Calculated properties

| Compound | Symmetry | System | Method | Remark | Result |
|---|---|---|---|---|---|
| hexagonal SiC | P63mc | 6H structure, tensile strain applied along [2-1-10], other strain components free to relax | DFT-r2SCAN | - | effective elastic modulus of the slowest sound wave at tensile strain ε = 22.5% 37.6 GPa |
| Al2SiO5 (amorphous) | - | reaction Si-O + HCl → Si-Cl + H-O of one molecule with one Si-O bond, attack on Si bonded to 4 O, cleaving one typical 1.61 Å bond to O that bridges 2 Si at 144° | r²SCAN+rVV10 | a learned potential made the glass; other bonds change too; includes a lasting rearrangement of the glass | zero-point correction ΔE_ZPE for the intact molecule adjacent to the bond before reaction (vs. isolated molecule and pristine glass) 0.07 eV; zero-point energy correction to the reaction energy (relative to the free gas and the empty glass) 0.16 eV |
| the reaction 5 TiCl4(g) + 16 SiH2Cl2(g) → Ti5Si3(s) + 13 SiCl4(g) + 16 H2(g) | - | - | ωB97M-V with measured sublimation enthalpies and rev-vdW-DF2's formation energy of the solid | this method missed its lab check | enthalpy change of the reaction at 298 K -4.52 eV |
| α-quartz SiO2(10-10) with 7.6 vicinal silanols per 100 Å² | - | etch step (*O)2Si(OH)2 + H2O(g) → (*O)Si(OH)3 + *OH (H2O breaking the Si-O back bond, with a neighbouring group of the surface as the proton's relay; once the site has reacted with 1 H2O), A_cell = 1.31 nm² | HSE06-D3(BJ)//r²SCAN+rVV10 | not checked against measurements | E_ads of the reactant (negative if bound) -0.65 eV; product energy minus the sum of the isolated reactant energies 0.09 eV; relative energy of the product at the best site found (separated reactants as zero) -0.31 eV |
| amorphous InGaZnO4 with 6.9 OH per nm² | - | band of the Ga-O stretch of OH bonded to Ga and Ti (one mode per cell) at the reacting site after the step O-H* + TiCl4 → O-TiCl3* + HCl, 1.2 nm² cell | r²SCAN+rVV10 | not checked against measurements; one small patch, and a learned potential made the glass; the product may have lower forms | out-of-plane IR intensity per cell 8.3 km/mol |
| reaction SiCH3* → CH3* + Si* on Co/Si-terminated CoSi(100) precovered with 6.8 N per nm² | - | slab cell with a surface area of 1.17 nm² | rev-vdW-DF2 | this method missed its lab check on clean surfaces' barriers; the surface itself rearranges; the layer rearranges into a lower form than its reference; the layer has a lower arrangement that the search missed; counts from the reactant's rearranged layer; may include a further rebuilding of the surface | ETS − EIS, with the adsorbed reactant as initial state 1.09 eV |
| tetragonal Al3Zr | I4/mmm | freestanding 0.44-nm-thick (101)-oriented thin film, D0₂₃, 9 atomic layers, symmetric Al termination, cleaved 0.49 Å above the next Al plane | RPBE on rescaled r²SCAN geometries | not checked against measurements; the relaxation wasn't fully converged | formation energy per atom relative to the bulk compound at 0 K (chemical potential of excess atoms taken from aluminum metal) 0.783 eV/atom; excess energy normalised by nominal surface area (T = 0 K, extra atoms referred to aluminum metal) 1.56 J/m² |
| the reaction C2H2* → 2 CH* on Si-terminated Mo3Si(110) precovered with 17.7 Si per nm² | - | 1.35 nm² cell | RPBE//rev-vdW-DF2 | the surface itself rearranges; the search may have missed a lower arrangement of the layer; the barrier may be too low, as DFT didn't follow the whole path | ETS − EIS, with the adsorbed reactant as initial state 1.62 eV; transition-state energy referenced to the vapour-phase reactant -0.27 eV; difference in gas-referenced transition-state energy between the covered and clean surfaces (covered − clean) 0.34 eV |
| cubic SrTiO3 | Pm-3m | point defect Ca_Ti | DFT-HSE06 | a further charge may be stable | max. stable charge state q 0.00 e; lowest stable charge state q -2 e |
| gas-phase dissociative electron attachment e⁻ + MgCpCl → MgCp + Cl⁻ | - | - | B2GP-PLYP-D3(BJ)//ωB97X-D3(BJ) | not checked against measurements | reaction threshold energy from thermochemistry at 0 K 1.33 eV |
| single Mn atom adsorbed on Au(111) at a biaxial strain of −1.5% | - | - | RPBE | the same calculation in r2SCAN+rVV10 missed its lab check on metal adatoms | adsorption energy relative to the free atom (negative = bound) -2.115 eV |
| amorphous oxide with a metal composition of In:Ga:Zn = 2:1:2 | - | O atom (bonded to 2 In, 1 Ga and 1 Zn; 2.97 Å from the defect) at an O vacancy holding one H (charge -1; as H on metal; the missing O was bonded to 2 In and 2 Zn; nearest metals In at 2.0 Å, Zn at 2.0 Å, In at 2.1 Å, Zn at 2.3 Å and Ga at 3.4 Å) | LAK on r²SCAN geometries | such values missed their lab check; a learned potential made the glass; it may ionize in a larger cell; metals trap two of the electrons, and in HSE06 such forms are almost never as stable as charge +1 | ¹⁷O NMR quadrupolar coupling parameter C_Q 1.63 MHz |
| SiH4 adsorbed on Ni/Si-terminated NiSi(111) precovered with 1.7 CH2CHCH2 per nm² | - | 1.16 nm² cell | rev-vdW-DF2 | this method missed its lab check on clean surfaces; it may split as it lands | ΔE_ads (negative for stable adsorption) -0.29 eV |
| reaction of [Sc(H2PO4)(H2O)5]²⁺ with H2PO4⁻ in water to give [Sc(H2PO4)2(H2O)4]⁺ and H2O | - | ligand, in any protonation state: phosphate | PBE0-D3(BJ)/SMD//B3LYP-D4 with 12 explicit outer waters | the same calculation in ωB97M-V/SMD missed its lab check; the method's mean absolute error on like measurements is 3.3 log units | log10 of the stability constant at 25 °C 4.2 |
| bare Pd(111) | - | ordered monolayer of the thiol C10H5F17S (R-SH → RS* + ½ H2, R = 1H,1H,2H,2H-perfluorodecyl) | optB88-vdW on rev-vdW-DF2 geometries | not checked against measurements; r2SCAN+rVV10's magnetism here may be an artefact; a small difference, which magnifies errors | reaction energy per additional molecule as coverage goes from 2.54 to 3.05 nm⁻² (negative if favourable) -2.0 eV; reaction energy per additional molecule as coverage goes from 3.05 to 3.81 nm⁻² (negative if favourable) -2.4 eV |
| Ni(CH3C(O)CHC(CH2)O)(acac) adsorbed on Al-terminated NiAl(100) | - | acac: acetylacetonate | rev-vdW-DF2 | some starts fell apart, so it may be short-lived | d_min(Ni–Al), adsorbate Ni to surface Al 2.26 Å; d_min(C–Al), adsorbate C to surface Al 2.13 Å; d_min(O–Al), adsorbate O to surface Al 1.78 Å; maximum C-C bond length within the adsorbate 1.54 Å; longest C-O bond length in the adsorbate 1.48 Å; Ni–C bond length in the adsorbate 1.97 Å |